r2SCAN with HSE06 band edges predicts that substitutional Tb on the Mg site (Tb$_\text{Mg}$) in rock salt MgSe (Fm$\bar{3}$m, No. 225) (remark: further charges may be stable; 4f levels left out) has a donor level (+/0) above E$_v$ of 2.64 eV and a donor ionization energy (+/0) of 0.01 eV.
HSE06 predicts that a P–H defect pair (P$_\text{Si}$–H$_\text{i}$) in beta-Si$_3$N$_4$ (remark: some electrons of P_Si–H_i(-4) may be the host's own; P_Si–H_i(-4) may not be converged) has a transition level (2-/4-) above E$_v$ of 5.33 eV and a transition level (2-/4-) below E$_c$ of 0.44 eV.
r2SCAN gives a neutral Ho vacancy (V$_\text{Ho}$) in Ga9 Ho3 Pt2 (Immm, No. 71) (Ho-rich chemical potentials, position 4i, (x, y, z) = (0, 0, 0.32)) an E$_f$ of 3.20 eV.
HSE06 predicts that the (101) Ge2 Sr1 surface (Pnma, No. 62) (outermost layer Ge2 Sr1, subsurface Ge, from the bulk band edges) has an ionization potential of 4.08 eV.
HSE06 gives the (100) Ca1 O3 Pt1 surface (Cmcm, No. 63) (outermost layer Ca1 O3 Pt1, subsurface Ca1 O3 Pt1, from the bulk band edges) an ionization potential of 5.10 eV.
r2SCAN with HSE06 band edges gives substitutional Cl on the O site (Cl$_\text{O}$) in Al4 Ba3 O9 (P$\bar{1}$, No. 2) (2i site at (0.04, 0.79, 0.37), under the growth conditions most favorable for the defect) (remark: further charges may be stable) a defect formation energy ΔH$_D$,q (q = +1, E$_F$ = E$_V$) of -2.01 eV and a defect formation energy ΔH$_D$,q (q = -1, E$_F$ = E$_V$) of 8.10 eV.
r2SCAN gives a self-trapped electron in Al3 N4 Y1 (Cm, No. 8) (remark: no self-trapped carrier was found) a stabilisation energy of the self-trapped state of 0.00 eV.
r2SCAN gives a dilute Rh solute in Ni1 Sn3 Sr1 (I4mm, No. 107) (remark: it replaces Ni) a solution enthalpy at the solid solubility limit of -0.05 eV and a volume change of 5.4 Å³ per solute atom.
HSE06 gives the (110) surface of MnFeO(BO3) (Pnma) (ending in half a plane of O over O, from the bulk band edges) an ionization potential of 5.19 eV.
r2SCAN predicts that the (010) Ag2 Ca1 F8 Ir1 surface (P2/m, No. 10) (outermost layer a half layer of CaF$_2$, subsurface Ag) has an outward relaxation of surface Ca atoms relative to the slab center of -0.30 Å and an outward relaxation of surface F atoms relative to the slab center of -0.07 Å.
r2SCAN predicts that the (001) surface of Sc4C2As (Cmcm) (ending in ScAs over Sc and, on the other side, ending in Sc over C) has a γ$_{avg}$ of 1.45 J m⁻² and a tensile surface stress averaged over both faces and all in-plane directions of 0.8 N/m.
r2SCAN gives a self-trapped hole in O4 Sr1 Y2 (Fd$\bar{3}$m, No. 227) a stabilisation energy of the self-trapped state of 0.41 eV, an energy level above the valence band maximum of 1.39 eV and a structural distortion energy ΔE$_{dist}$ of 0.98 eV.
r2SCAN with HSE06 band edges gives a Se vacancy (V$_\text{Se}$) in Ag1 Ba1 F1 Se1 (P4/nmm, No. 129) (in the growth regime where the defect forms most readily) a defect formation energy ΔH$_D$,q (q = +2, E$_F$ = E$_V$) of 0.41 eV, a defect formation energy ΔH$_D$,q (q = +1, E$_F$ = E$_V$) of 1.07 eV, a defect formation energy ΔH$_D$,q (q = 0, E$_F$ = E$_V$) of 1.75 eV, a defect formation energy ΔH$_D$,q (q = -1, E$_F$ = E$_V$) of 4.32 eV and a defect formation energy ΔH$_D$,q (q = -2, E$_F$ = E$_V$) of 6.85 eV.
r2SCAN with HSE06 band edges predicts that substitutional N on the O site (N$_\text{O}$) in La2 O9 Si1 Ti2 (C2/m, No. 12) (lattice site 4i, frac. coords [0.47, 0, 0.81]) has a N$_{unpaired}$ (q = +3) of 0.00, a N$_{unpaired}$ (q = +2) of 1, a N$_{unpaired}$ (q = +1) of 0.00 and a N$_{unpaired}$ (q = -1) of 0.00.
r2SCAN with HSE06 band edges predicts that antisite B on the N sublattice (B$_\text{N}$) in B5 I1 Mg8 N10 (Imma, No. 74) (16j site at (0.14, 0.12, 0.1), most favorable growth conditions for the defect) (remark: further charges may be stable) has a defect formation energy E^f for a mid-gap Fermi level of 3.78 eV.
r2SCAN with HSE06 band edges gives interstitial Se (Se$_\text{i}$) in Li8 N2 Se1 (I4$_1$md, No. 109) (remark: further charges may be stable) a N$_{unpaired}$ (q = 0) of 0.00, a N$_{unpaired}$ (q = -1) of 1 and a N$_{unpaired}$ (q = -2) of 0.00.
DD-RSH-CAM gives H in an interstitial position (H$_\text{i}$) in ordered Mg$_{0.5}$Cd$_{0.5}$Se (R3m, No. 160) a transition level (+/-) above E$_v$ of 2.11 eV and a transition level (+/-) below E$_c$ of 0.91 eV.
r2SCAN+rVV10 gives a random alloy of BN$_{0.946}$P$_{0.054}$ (P6$_3$/mmc, No. 194) (remark: The cell didn't keep the structure that is given, since its atoms moved up to 1.3 Å from their sites, the atoms of one kind of site moved 0.44 Å together and it was strained by 11%, so its values are those of a distorted form; The semilocal gap was 0.07 eV narrower at other k-points than at the end members' valleys, so the gap is too wide by about that) a mean B–N bond distance in the given structure of 1.45 Å and a mean B–P bond distance in the given structure of 1.85 Å.
r2SCAN with HSE06 band edges predicts that interstitial O in K4B10O15(OH)4 (C2/c) (in the growth that favours it most) has a defect formation energy E^f for a mid-gap Fermi level of 1.49 eV.
r2SCAN predicts that Al on Si's site next to a vacancy of C in 4H-SiC (P63mc) has a lowest energy found at a separation of 3.61 Å relative to the nearest-neighbor pair (charge state -1) of 0.56 eV.
r2SCAN predicts that the (101) Mo2 O7 Zn1 surface (P2$_1$, No. 4) (outermost layer O, subsurface O and Mo, from the bulk band edges) has an ionization potential of 8.99 eV.
r2SCAN gives a neutral I vacancy (V$_\text{I}$) in rock salt RbI (neutral charge state, unpaired electrons: 1) (remark: this method missed its lab check) a defect formation energy (DFE) w.r.t. one half of a free I2 molecule of 4.01 eV.
HSE06 predicts that the (40$\bar{1}$) In2 Se5 surface (C2/m, No. 12) (outermost layer Se, subsurface Se and In, from the bulk band edges) has a conduction band minimum below the vacuum level of 4.58 eV.
r2SCAN+rVV10 with HSE06 band edges predicts that substitutional Bi on the Pb site (Bi$_\text{Pb}$) in clausthalite (PbSe) (in the growth regime where the defect forms most readily) (remark: further charges may be stable) has a defect formation energy ΔH$_D$,q (q = +1, E$_F$ = E$_V$) of -0.37 eV and a defect formation energy ΔH$_D$,q (q = 0, E$_F$ = E$_V$) of 0.35 eV.
r2SCAN predicts that the (101) Fe1 Pd7 surface (I4/mmm, No. 139) (outermost layer Pd, subsurface Pd and Fe) has an electron work function of 4.74 eV.
HSE06 predicts that a Sr–vacancy defect pair (Sr$_\text{La}$–V$_\text{O}$) in hexagonal La$_2$O$_3$ (P$\bar{3}$m1, No. 164) has a metastable double acceptor level (-/2-) above E$_v$ of 5.16 eV, a metastable double acceptor level (-/2-) below E$_c$ of 0.14 eV, a metastable triple acceptor level (2-/3-) above E$_v$ of 5.17 eV and a metastable triple acceptor level (2-/3-) below E$_c$ of 0.14 eV.
HSE06 gives a Te vacancy (V$_\text{Te}$) in Te1 Zn1 (F$\bar{4}$3m, No. 216) a transition level (2+/0) above E$_v$ of 0.98 eV and a transition level (2+/0) below E$_c$ of 1.34 eV.
HSE06 predicts that interstitial Mo (Mo$_\text{i}$) diffusion in corundum Al$_2$O$_3$ (3+ charge state, unpaired electrons: 3) (remark: 1 of the search's elastic bands or relaxations gave no result, which could hide a lower path; this method missed its lab check) has a migration energy barrier in the [0 0 1] direction of 3.75 eV.
r2SCAN+rVV10 predicts that a self-trapped electron in 3R-WS$_2$ (remark: no self-trapped carrier was found) has a stabilisation energy of the self-trapped state of 0.00 eV.
r2SCAN gives a dilute P solute in full-Heusler Co$_2$FeSi (remark: it replaces Si; with a chemical potential of -1.23 eV for the replaced atom) a ΔH$_{sol}$ (elemental solute reference) of -0.36 eV.
r2SCAN predicts that H and O on each other's sites in monoclinic YO(OH) (charge: 0) (remark: ends as another defect, in which an exchanged atom lies far from the site that it was given) has a total energy change on exchanging the positions of two nearby atoms of 5.22 eV.
r2SCAN gives the (110) Au4 Sb3 Sn1 surface (Pm$\bar{3}$m, No. 221) (outermost layer a half layer of Au$_2$Sb$_2$, subsurface Au$_2$SnSb) an outward relaxation of surface Au atoms relative to the slab center of -0.01 Å and an outward relaxation of surface Sb atoms relative to the slab center of -0.13 Å.